Q: What does r²SCAN give for AgTeS (space group P2_13)?
A: The α_sol (flat surface) is 59 % and the light transmittance τv of a layer of thickness 200 nm under daylight illumination is 1 %.

Task: estimate the r²SCAN result for Pd3Pt5P (space group Cmcm).
Answer: α_sol (flat surface) 29 %, plasmonic quality factor −ε1/ε2 at 633 nm 0.65, reflectivity R(λ = 633 nm) 69 %, light transmittance τv of a layer of thickness 10 nm under daylight illumination 21 %, reflectance contrast between polarisations at 633 nm 9 points and ratio of the second-largest to the largest principal plasma energy 0.92